First-principles data

1. Si-doped antipolar orthorhombic Pbca HfO₂ with 3.12% of the cation sites occupied by Si, cell and ions relaxed to zero stress, single Hf₃₁SiO₆₄ SQS cell: r²SCAN (remark: not checked against measurements) shortest axis of the pseudocubic unit cell 4.995 Å, bpc (apc ≤ bpc ≤ cpc) 5.061 Å, pseudocubic long-axis length 5.212 Å
2. tetragonal (P42/nmc) phase of Hf₀.₅Zr₀.₅O₂ doped with La on 12.5% of cation sites, with 3.12% of the O sites vacant for charge compensation, in-plane lattice fixed to the polar phase's (001) plane at +2% biaxial strain, most stable orientation of this phase, one Hf₁₄Zr₁₄La₄O₆₂ special quasirandom structure: DFT-LDA (remark: not checked against measurements; the tetragonal cell is distorted, and is tetragonal only on average) shortest axis of the pseudocubic unit cell 5.037 Å, bpc (apc ≤ bpc ≤ cpc) 5.169 Å, pseudocubic long-axis length 5.332 Å
3. ZrO₂ (polar orthorhombic Pca2₁) doped with Ca on 3.12% of the cation sublattice and charge-balanced by vacancies on 1.56% of O sites, in-plane lattice fixed to the polar phase's (111) plane at -1% biaxial strain, most stable orientation of this phase, one Zr₃₁CaO₆₃ special quasirandom structure: r²SCAN (remark: not checked against measurements) shortest axis of the pseudocubic unit cell 5.061 Å, bpc (apc ≤ bpc ≤ cpc) 5.101 Å, pseudocubic long-axis length 5.265 Å
4. HfO₂ with the monoclinic P21/c structure, Gd acceptors on 6.25% of the cation sublattice, O-site vacancies (1.56%) providing charge compensation, in-plane lattice fixed to the polar phase's (001) plane at -1% biaxial strain, most stable orientation of this phase, one Hf₃₀Gd₂O₆₃ special quasirandom structure: r²SCAN (remark: not checked against measurements) shortest axis of the pseudocubic unit cell 4.999 Å, bpc (apc ≤ bpc ≤ cpc) 5.214 Å, pseudocubic long-axis length 5.354 Å
5. monoclinic (P21/c) ZrO2 with Co on 6.25% of the cation sites and compensating vacancies on 3.12% of the O sites, stress-free, one quasi-random Zr30Co2O62 cell: r2SCAN+rVV10 (remark: not checked against measurements) shortest axis of the pseudocubic unit cell 5.141 Å, bpc (apc ≤ bpc ≤ cpc) 5.201 Å, pseudocubic long-axis length 5.301 Å
6. antipolar orthorhombic (Pbca) ZrO2 with Al on 6.25% of the cation sites and compensating vacancies on 1.56% of the O sites, clamped to the polar phase's (111) plane at -3% biaxial strain, in its own lowest orientation, one quasi-random Zr30Al2O63 cell: r2SCAN+rVV10 (remark: not checked against measurements) shortest axis of the pseudocubic unit cell 4.991 Å, bpc (apc ≤ bpc ≤ cpc) 5.038 Å, pseudocubic long-axis length 5.174 Å
7. monoclinic ZrO₂, space group P21/c, with Sn substituted on 12.5% of the cation sublattice, cell and ions relaxed to zero stress, single Zr₂₈Sn₄O₆₄ SQS cell: HSE (remark: not checked against measurements) shortest axis of the pseudocubic unit cell 5.146 Å, bpc (apc ≤ bpc ≤ cpc) 5.164 Å, pseudocubic long-axis length 5.352 Å
8. tetragonal (P42/nmc) HfO2 with Mg on 3.12% of the cation sites and compensating vacancies on 1.56% of the O sites, clamped to the polar phase's (001) plane at -3% biaxial strain, in its own lowest orientation, one quasi-random Hf31MgO63 cell: GGA-PBEsol (remark: not checked against measurements; the tetragonal cell is distorted, and is tetragonal only on average) shortest axis of the pseudocubic unit cell 4.865 Å, bpc (apc ≤ bpc ≤ cpc) 5.064 Å, pseudocubic long-axis length 5.228 Å